* α-cristobalite SiO2(101) with single silanols (one OH per surface Si) at 4.9 per nm², reaction O-Hf(NEtMe)3* + H2O + H2O → O-Hf(NEtMe)2(OH)* + HNEtMe + H2O (co-reactant's ligand exchange; following O-H* + Hf(NEtMe)4 → O-Hf(NEtMe)3* + HNEtMe; the grafted Hf is bonded to one O and one OH of the surface), cell cross-section 1.63 nm² parallel to the surface: HSE06-D3(BJ)//r²SCAN+rVV10 (remark: r2SCAN+rVV10 missed its lab check on barriers) transition-state energy relative to the adsorbed state 0.48 eV, transition state energy with respect to the isolated reactants -0.77 eV, energy barrier of the reverse surface reaction, from adsorbed products 0.65 eV, maximum uphill energy along the full pathway through desorption, from any state to any later one 1.07 eV
* substitutional Ga at the Ru site 4.2 Å below the Ru/Si-terminated (110) surface of CsCl-type RuSi: rev-vdW-DF2 Ga height above the topmost atoms of the clean surface -4.15 Å, Ga displacement from the ideal lattice site 0.09 Å, shortest Ga–Si distance 2.61 Å, shortest Ga–Ru distance 2.75 Å, net Bader charge of Ga 0.32 e, maximum displacement of the host atoms 0.17 Å
* initially bare C-type (bixbyite) In2O3(111) after HBr adsorption to a surface coverage of 3.4 per square nanometer, reaction HBr(g) → HBr(surface, split or whole), simulation cell with a 1.78 nm² cross-section parallel to the surface: rev-vdW-DF2//r²SCAN+rVV10 (remark: not checked against measurements) mean reaction energy between zero coverage and this coverage -1.98 eV, ΔE_r averaged over the coverage interval starting at 1.7 nm⁻² and ending at this coverage -1.44 eV
* the gas-phase reaction ZrEt4 + H2S → ZrEt3(SH) + C2H6: ωB97M(2)//PBE0-D3(BJ) (remark: not checked against measurements) enthalpy of reaction at 298 K -161.3 kJ mol⁻¹
* amorphous Si3N4 with 4.3 NH2 and 4.3 NH per nm², reaction N-H* + SiH2I2 → N-SiH2I* + HI, 1.16 nm² cell, gas at 10 Pa: transition-state theory on HSE06-D3(BJ)//r²SCAN+rVV10 (remark: not checked against measurements; its edge-sharing tetrahedra may be unusually reactive; one patch of a glass that a learned potential made; the adsorbed by-product has given its proton to another atom; the slab has a lower form) Arrhenius desorption energy E_des of the gaseous product, T = 250 °C 1.24 eV, common logarithm of k_des in s⁻¹ for the volatile product at 250 °C 4.2
* isolated neutral Mg–Ir diatomic system, lowest-energy state found, ratio of the interatomic potential to the unscreened nuclear repulsion: scalar-relativistic r²SCAN (remark: not checked against measurements; lacks spin-orbit coupling, which matters here) screening function at an interatomic distance of 1.5 Å 0.00126, screening function at an interatomic distance of 1.6 Å 0.000821, screening function at an interatomic distance of 1.8 Å 0.000218, screening function at an interatomic distance of 2 Å -8.96e-05, screening function at an interatomic distance of 2.2 Å -0.000239
* aluminum nitride, Cd replacing Al: DD-RSH-CAM (remark: this method missed its lab check on levels) ZPL of the conduction-band-to-defect transition (initial charge state 0) 4.81 eV, reorganisation energy λ for electron capture by a centre of charge 0 0.75 eV, mean phonon energy ħω for electron capture at q = 0 76 meV, S (Huang–Rhys, lower bound) for e⁻ capture at q = 0 9.8, classical barrier for electron capture by multiphonon emission at a center of charge 0 5.54 eV, luminescence band maximum for radiative capture of an electron by the defect with charge 0 4.06 eV
* a free-standing (001) film of 12 cation layers cut from rutile (P42/mnm) TiO2, bare: one-shot HSE06 on r²SCAN+rVV10 orbitals and geometries (remark: not checked against measurements; the k-mesh can miss a band edge) ionization energy averaged over both surfaces 6.89 eV
* intermediate that forms when the F⁻ ion cleaves the Si–C bond of an aqueous Si(NH2)3-CH2SiH3 cluster representing SiCN, 3 further explicit waters, etchant at 1 mol/L, associative path; at this point: adduct: ωB97M-V/SMD//B3LYP-D4 Wiberg bond index (WBI) for the Si-C bond to the departing group 0.71, intrinsic atomic orbital partial charge on the central silicon atom 1.69 e, IAO charge on the leaving C -1.10 e, Wiberg bond index of the newly formed Si–F bond 0.41
* gas-phase reaction Si(CH3)3(NHSi(CH3)3) + Si(CH3)(OSiH3)3 → Si(CH3)4 + Si(CH3)3(NHSi(OSiH3)3), second reactant: a molecular model of a methyl; surface modeled: a low-k organosilicate: r²SCAN-D4//ωB97X-D3(BJ) (remark: not checked against measurements) ΔH‡(298 K) relative to separated reactants on the singlet surface 232.8 kJ mol⁻¹
* germanium, Zr at a substitutional site, at the experimental lattice parameters, charge state 0: r2SCAN meta-GGA (remark: such values missed their lab check; one k-point can split like atoms by about 0.3 eV) initial-state chemical shift of the Ge 2p binding energy with respect to the defect-free host, averaged over 3 atoms located 2.6 Å from the center of the defect -0.61 eV, initial-state Ge 2p core-level binding energy shift relative to the pristine crystal for an atom 2.9 Å from the defect center -0.12 eV, initial-state chemical shift of the Ge 2p binding energy with respect to the defect-free host, averaged over 3 atoms located 3.2 Å from the center of the defect 0.13 eV, initial-state chemical shift of the Ge 2p binding energy with respect to the defect-free host, averaged over 3 atoms located 3.8 Å from the center of the defect 0.12 eV, initial-state chemical shift of the Ge 2p binding energy with respect to the defect-free host, averaged over 5 atoms located 4.3 Å from the center of the defect -0.05 eV
* aluminum replacing one cobalt atom in the outermost layer of the (110) surface of CoSi2 terminated by cobalt and silicon: r²SCAN+rVV10 on rescaled rev-vdW-DF2 geometries (remark: the same calculation in rev-vdW-DF2 missed its lab check on pure metals) Al_Co defect formation energy (μ_Al from solid Al, μ_Co from ferromagnetic bulk Co) 0.49 eV, energy change on moving the impurity to this site from an equivalent site 3.8 Å below the surface -1.85 eV